nickel in Fm-3m, cubic by DFT (PBE) → length of lattice vector a 3.519 angstrom [lab value: a = 3.52 Å]
BiSbTe3 in C2/m, monoclinic by PBE+D3(BJ) → ΔHf -0.18 eV per atom
Hf2ZrSe3Te3 in Cm by DFT-LDA (remark: doubtful: it includes the strain energy of another functional's geometry) → ΔHf -1.07 eV per atom
LaNiSi (110) surface in I41md, tetragonal, 5.8-Å-thick slab by DFT (r2SCAN) → work function 3.24 eV
VMoN2 (11-20) surface in P-6m2, hexagonal, 8.5-Å-thick slab by DFT (PBEsol) → γ_surf 2.39 J/m2
ordered Cd0.5Zn0.5S (11-20) surface in P3m1, trigonal, 5.9-Å-thick slab by HSE06@PBE → conduction band minimum below the vacuum level 3.57 eV
WC-type tantalum nitride (11-20) surface, 4.4-Å-thick slab by r2SCAN+SOC → work function 4.27 eV [lab value: TaN (phase not stated): work function 4.3 eV (film, approximate, gate metal)]
ordered In0.5Al0.5P0.5As0.5 in Pmn21, orthorhombic by GFN1-xTB (tight binding) → V/N 23.5 Å³/atom